DFT results

Formula & Symmetry & System & Theory & Remark & Result \\
\hline
NaSnF2Br & P21/m, monoclinic & - & hybrid DFT (HSE06) & - & calculated band gap 4.2 eV \\
AgCu4NiAl2 & Pm & - & PET-OMat-S (machine-learned potential) & - & E_form -0.2 eV/atom \\
intermetallic FeSn8 & P-62m, hexagonal & - & DFT (r2SCAN) & - & ρ_calc 7.395 g/cm^3; mean NN distance 2.839 angstrom; a 7.997 angstrom; cell parameter along the c axis 4.077 angstrom; average distance from the Fe site to its 9 nearest neighbors 2.745 angstrom \\
PdSiP2 & Ima2, orthorhombic & - & DFT-PBEsol & - & E_form -0.2 eV/atom \\
CuInGe2O6 & R3, rhombohedral & - & MACE-MPA-0 (machine-learned potential) & - & lowest zone-center optical phonon frequency (negative if imaginary) 86.70 cm-1 \\
intermetallic Sn3Pb & I-42d, tetragonal & - & GAM & doubtful: the k-mesh, or the interpolation on it, may be too coarse & density of states within about 0.2 eV of the Fermi energy 0.627 states/eV per atom \\
GaBr2I & C2/m & at 6 GPa & rev-vdW-DF2 & doubtful & electron effective mass 0.67 m₀ \\
SrCdYTaO6 & F-43m, cubic & - & SevenNet-0 (machine-learned potential) & - & atomic volume 14 Å^3/atom \\
Cs2Rb2AgAuP2 & C2, monoclinic & shear strain of +2.4% between the [010] and [100] directions & hybrid DFT (HSE06) & - & calculated lowest direct bandgap 1.625 eV; directionally averaged hole effective mass (harmonic mean) 1.579 m₀; strain energy 0.500 meV atom⁻¹; shear component of the stress tensor 0.085 GPa \\
LaIrCoO6 (lanthanum iridium cobalt oxide) & P312, trigonal & - & hybrid DFT (HSE06) & - & largest local spin magnetic moment μ_spin 1.534 μB \\
Cr2TaHfC4 (chromium tantalum hafnium carbide) & P2/m, monoclinic & - & MACE-MPA-0 (machine-learned potential) & not the ground state; without LO-TO splitting & highest Γ-point phonon frequency 645 cm-1 \\
Fe2Ni9Ge & P4/mmm & - & DFT (r2SCAN) & - & E_form -0.2 eV/atom \\